gas-phase ion-pair formation e⁻ + Sc(allyl)3 → Sc(allyl)2⁺ + allyl⁻ + e⁻ by ωB97M-V//ωB97X-D3(BJ) (remark: not checked against measurements) -> thermochemical threshold energy at 0 K 7.75 eV
gas-phase ion-pair formation e⁻ + VPhCl3 → VPhCl2⁺ (rearranged) + Cl⁻ + e⁻ by ωB97M-V//ωB97X-D3(BJ) (remark: not checked against measurements) -> thermochemical threshold energy at 0 K 7.74 eV
the gas-phase dissociative electron attachment e⁻ + Sc(tBu)Cl2 → ScCl2⁻ + tBu by B2GP-PLYP-D3(BJ)//ωB97X-D3(BJ) (remark: not checked against measurements) -> thermochemical threshold energy at 0 K 1.17 eV
gas-phase ion-pair formation e⁻ + SeCl(NEt2) → SeCl⁻ + NEt2⁺ (rearranged) + e⁻ by r2SCAN-D4//ωB97X-D3(BJ) (remark: not checked against measurements) -> thermochemical threshold energy at 0 K 5.09 eV
the gas-phase dissociative ionization e⁻ + BMe2Ph → BMe2 + Ph⁺ + 2 e⁻ by B2GP-PLYP-D3(BJ)//ωB97X-D3(BJ) (remark: not checked against measurements) -> thermochemical threshold energy at 0 K 13.14 eV
e + AlCl2(OCH2CF3) → OCH2CF3 + AlCl2+ + 2e (dissociative ionization, gas phase) by CCSD(T)//ωB97X-D3(BJ) (remark: not checked against measurements) -> thermochemical threshold energy at 0 K 12.97 eV
loss of Cl⁻ from MoCl5(NiPr2) on gas-phase electron attachment to leave neutral MoCl4(NiPr2) by PBE0-D3(BJ)//ωB97X-D3(BJ) (remark: not checked against measurements) -> thermochemical threshold energy at 0 K -2.49 eV
gas-phase ion-pair formation e⁻ + BMe2(NC4H8) → BMe(NC4H8)⁺ + CH3⁻ + e⁻, ligand: pyrrolidino by PBE0-D3(BJ)//ωB97X-D3(BJ) (remark: not checked against measurements) -> thermochemical threshold energy at 0 K 9.89 eV
gas-phase ion-pair formation e⁻ + Y(NMe2)3 → Y(NMe2)2⁺ + NMe2⁻ + e⁻ by r2SCAN-D4//ωB97X-D3(BJ) (remark: not checked against measurements) -> thermochemical threshold energy at 0 K 8.00 eV
gas-phase dissociative ionization e⁻ + ScH(NMe2)2 → ScH(NMe2) + NMe2⁺ (rearranged) + 2 e⁻ by PBE0-D3(BJ)//ωB97X-D3(BJ) (remark: not checked against measurements) -> thermochemical threshold energy at 0 K 9.61 eV
the gas-phase dissociative electron attachment e⁻ + NiH(dmamp) → NiH + dmamp⁻, dmamp: 1-dimethylamino-2-methyl-2-propoxo by PBE0-D3(BJ)//ωB97X-D3(BJ) (remark: not checked against measurements) -> thermochemical threshold energy at 0 K 1.80 eV
loss of F⁻ from GeF4(NH3) on gas-phase electron attachment to leave neutral GeF3(NH3) by CCSD(T)//ωB97X-D3(BJ) (remark: not checked against measurements) -> thermochemical threshold energy at 0 K 2.18 eV